trigonal MoW2Ta3 (P3m1) by MS-B86bl → near-Fermi-level density of states (DOS, window half-width ≈ 0.4 eV) 0.725 states/eV per atom
monoclinic Sc4GeTe4 (C2/m) by SG4 → near-Fermi-level density of states (DOS, window half-width ≈ 0.4 eV) 0.192 states/eV per atom